K3Ba2NpS6 in C2/m
functional: r2SCAN+rVV10
sizes of spin moments (with spin-orbit coupling, Np): 2.19 μB

Tl2Cu3(SeO3)4 in P-1
functional: r2SCAN+U
sizes of spin moments (with spin-orbit coupling, Cu): 0.69 μB

Fe3Pt in I4/mmm
functional: DFT (r2SCAN)
sizes of spin moments (with spin-orbit coupling, Pt): 0.44 μB
net spin moment (with spin-orbit coupling): 9.25 μB per formula unit

CrNiPt6 in P4/mmm
functional: DFT (r2SCAN)
sizes of spin moments (with spin-orbit coupling, Cr): 3.13 μB
sizes of spin moments (with spin-orbit coupling, Ni): 1.00 μB

TiW2Cr in F-43m
functional: DFT (r2SCAN)
sizes of spin moments (with spin-orbit coupling, Cr): 1.69 μB

MnAl2I6Cl2 in C2/m
functional: r2SCAN+U+rVV10
sizes of spin moments (with spin-orbit coupling, Mn): 4.54 μB

MnZrTaO6 in P42nm
functional: r2SCAN+U
sizes of spin moments (with spin-orbit coupling, Mn): 3.40 μB

Ni4Ir in I4/m
functional: DFT (r2SCAN)
sizes of spin moments (with spin-orbit coupling, Ni): 0.78 μB
sizes of spin moments (with spin-orbit coupling, Ir): 0.71 μB
net spin moment (with spin-orbit coupling): 3.57 μB per formula unit

CePaSe2 in R-3m
functional: DFT (r2SCAN)
sizes of spin moments (with spin-orbit coupling, Ce): 1.05 μB
sizes of spin moments (with spin-orbit coupling, Pa): 0.98 μB
net spin moment (with spin-orbit coupling): 0.16 μB per formula unit

Sn2VCl6 in P21/c
functional: r2SCAN+U+rVV10
sizes of spin moments (with spin-orbit coupling, V): 2.46 μB

Ba3U2PuO9 in C2/m
functional: r2SCAN+U
sizes of spin moments (with spin-orbit coupling, U): 1.18 μB
sizes of spin moments (with spin-orbit coupling, Pu): 4.11 μB
net spin moment (with spin-orbit coupling): 7.61 μB per formula unit

Ca2ZnPtO6 in P21/c
functional: DFT (r2SCAN)
sizes of spin moments (with spin-orbit coupling, Pt): 0.37 μB
sizes of spin moments (with spin-orbit coupling, O): 0.12 μB
net spin moment (with spin-orbit coupling): 1.30 μB per formula unit